First-principles data

We ran DFT-PBEsol on HTT NiLa2O4 and found that its density of states within about 0.2 eV of the Fermi level is 0.449 states/eV per atom, its spin polarisation near the Fermi level is -71.32 % and its largest spin moment on one atom is 0.689 μB. When NiLa2O4 (phase not stated) is measured, the ordered moment is 1.68 μB (for Ni, neutron diffraction).

When WNbO5 (space group I4mm) (external pressure of 8 GPa) is calculated with DFT-PBEsol, the density of states within about 0.2 eV of the Fermi level is 0.257 states/eV per atom.